We ran ωB97M-V//ωB97X-D3(BJ) on gaseous RuEt(CO)⁻ (singlet, anion of: carbonyl(ethyl)ruthenium) (remark: a ground state's spin is unsure) and found that its singlet–triplet electronic energy gap (ET − ES) is 0.00 eV.
When gaseous SbFBr⁻ (singlet, anion of: bromofluoroantimony) is calculated with PBE0-D3(BJ)//ωB97X-D3(BJ) (remark: a ground state's spin is unsure), the singlet–triplet electronic energy gap (ET − ES) is -0.03 eV.
We ran r²SCAN-D4//ωB97X-D3(BJ) on gaseous TaOCl (name: chlorooxotantalum) (remark: a ground state's spin is unsure; lacks the spin-orbit correction) and found that its singlet–triplet electronic energy gap (ET − ES) is -0.01 eV.
When gaseous HfCpMe2⁻ (singlet, anion of: (cyclopentadienyl)dimethylhafnium) is calculated with B2GP-PLYP-D3(BJ)//ωB97X-D3(BJ), the singlet–triplet electronic energy gap (ET − ES) is 0.40 eV.
We ran r²SCAN-D4//ωB97X-D3(BJ) on gaseous Zr(MeCp)Me(OMe)⁻ (singlet, anion of: methoxo(methyl)(methylcyclopentadienyl)zirconium) and found that its singlet–triplet electronic energy gap (ET − ES) is 0.00 eV.
We ran ωB97M-V//ωB97X-D3(BJ) on gaseous LaMe2⁻ (singlet, anion of: dimethyllanthanum) and found that its singlet–triplet electronic energy gap (ET − ES) is 0.53 eV.
When gaseous La(OMe)2⁻ (singlet, anion of: dimethoxolanthanum) is calculated with r²SCAN-D4//ωB97X-D3(BJ), the singlet–triplet electronic energy gap (ET − ES) is 0.23 eV.
We ran ωB97M-V//ωB97X-D3(BJ) on gaseous Rh(CO)⁻ (singlet, anion of: carbonylrhodium) and found that its singlet–triplet electronic energy gap (ET − ES) is 0.54 eV.
We ran ωB97M-V//ωB97X-D3(BJ) on gaseous RuO2(OH)⁻ (singlet, anion of: hydroxodioxoruthenium) and found that its singlet–triplet electronic energy gap (ET − ES) is 0.43 eV.
We ran ωB97M-V//ωB97X-D3(BJ) on gaseous Co(NO) (name: nitrosylcobalt) (remark: the triplet is spin-contaminated, so the true gap may differ much; a ground state's spin is unsure; spin-contaminated; lacks the spin-orbit correction) and found that its singlet–triplet electronic energy gap (ET − ES) is 0.31 eV.
When gaseous LaI2⁻ (singlet, anion of: lanthanum diiodide) is calculated with PBE0-D3(BJ)//ωB97X-D3(BJ), the singlet–triplet electronic energy gap (ET − ES) is 0.10 eV.
We ran B2GP-PLYP-D3(BJ)//ωB97X-D3(BJ) on gaseous ZrCpMe2⁻ (singlet, anion of: (cyclopentadienyl)dimethylzirconium) (remark: a ground state's spin is unsure) and found that its singlet–triplet electronic energy gap (ET − ES) is 0.09 eV.
When gaseous IrF3(OH)⁺ (singlet, cation of: trifluoro(hydroxo)iridium) is calculated with r²SCAN-D4//ωB97X-D3(BJ) (remark: a ground state's spin is unsure), the singlet–triplet electronic energy gap (ET − ES) is -0.17 eV and the Eel(S = 2) − Eel(S = 0) is 0.05 eV.
We ran ωB97M-V//ωB97X-D3(BJ) on gaseous Ru(CO)2(PF3) (name: dicarbonyl(trifluorophosphine)ruthenium) and found that its singlet–triplet electronic energy gap (ET − ES) is 0.29 eV.
When gaseous Hf(MeCp)Me(OMe)⁻ (singlet, anion of: methoxo(methyl)(methylcyclopentadienyl)hafnium) is calculated with r²SCAN-D4//ωB97X-D3(BJ) (remark: more diffuse functions might bind the anion more), the singlet–triplet electronic energy gap (ET − ES) is 0.28 eV.
When gaseous IrMeF⁺ (singlet, rearranged, cation of: fluoro(methyl)iridium) is calculated with PBE0-D3(BJ)//ωB97X-D3(BJ), the singlet–triplet electronic energy gap (ET − ES) is 0.58 eV.